Simulation summary

At the rev-vdW-DF2 level, CCCHO adsorbed on Ir(100) shows a shortest C-Ir distance (adsorbate C, surface Ir) of 2.01 Å, a shortest O-Ir distance (adsorbate O, surface Ir) of 2.15 Å, a largest C-C bond length inside the adsorbate of 1.44 Å, a carbon–hydrogen bond length in the adsorbate of 1.10 Å and a carbon–oxygen bond length in the adsorbate of 1.38 Å.